Computed values

Within LDA, ordered Fe3Sn0.5Si0.5 in P4/mmm, No. 123 is found to have a mean density of states in a window of roughly ±0.4 eV centred on E_F of 1.052 states/eV per atom, a degree of spin polarisation around E_F of -9.89 % and a largest local magnetic moment (spin contribution) of 2.537 μ_B.

A neutral v_Au center (next to 1 Au and 11 Cu) in Au3Cu13 in Amm2, No. 38 (32-atom host supercell) was studied in r²SCAN, where its mean radial displacement of the defect's first coordination shell (positive outward) equals -0.073 angstrom and its largest atomic shift in the host crystal equals 0.140 angstrom.

Within r2SCAN+SOC, a neutral v_Sr center (12-fold site) in Sr3Zn2Sn2 in Immm, No. 71 (35-atom host supercell) is found to have a mean density of states in a window of roughly ±0.4 eV centred on E_F of 0.485 states/eV per atom.

Within vdW-DF3-opt2, the (110) TaNi2Al3 surface in P4/mmm, No. 123 (thickness t = 8.1 Å) (remark: doubtful: it includes the strain energy of another functional's geometry) is found to have a surface energy per unit area of 2.1 J/m^2.

Ta4GaC3 in P63/mmc, No. 194 was studied in HSE06, where its elastic stiffness coefficient c33 equals 394.1 GPa, its elastic stiffness coefficient c44 equals 189.8 GPa and its Poisson's ratio (Hill) equals 0.242.

A Sb_Se center (site 4 of 7) in Hf3Ta2S3Se7 in P3m1, No. 156 (on 1 of 21 sublattice sites) was studied in r2SCAN+D3(BJ), where its a-axis length equals 3.603 angstrom, its c-axis length equals 30.80 angstrom, its ⟨d⟩ from the doped site to its 3 NNs equals 2.874 angstrom and its change in cell volume per atom equals 0.225 %.

A H_O center in yttrium vanadate in I41/amd, No. 141 (on 1 of 24 sublattice sites) was studied in PBEsol+DMFT, where its maximum long-time d-shell magnetic moment in the paramagnetic phase equals 0.986 μ_B and its largest instantaneous d-shell magnetic moment equals 1.659 μ_B.

Within AM05, the (0001) V2Mo2Al3 surface in R-3m, No. 166 (thickness t = 18.4 Å) is found to have a vacuum work function of 4.1 eV.

the (001) inverse perovskite Sr3GeO surface in Pnma, No. 62 (thickness t = 3.5 Å) was studied in HSE06, where its electron affinity (EA) equals 2.3 eV.

A Ni_Au center in Rb3AuSn4 in Pmmn, No. 59 (on 1 of 4 sublattice sites) was studied in DSH (remark: doubtful), where its calculated maximum bandgap in the neighbourhood of the Fermi energy equals 0.793 eV and its calculated HOMO-LUMO energy gap ΔE_HL equals 0.793 eV.

A neutral v_Mg center (6-fold site) in Ca3Mg7Zn2 in C2/m, No. 12 (relative to the pure elements, supercell of 36 atoms) was studied in BEEF-vdW (remark: doubtful: it includes the strain energy of another functional's geometry), where its defect formation enthalpy ΔH_f equals 1.0 eV.

Within r²SCAN, a neutral v_Sb center (next to 10 Zr) in Zr10MnSb5 in C2, No. 5 (32-atom host supercell) is found to have a mean radial displacement of the defect's first coordination shell (positive outward) of -0.063 angstrom and a largest atomic shift in the host crystal of 0.327 angstrom.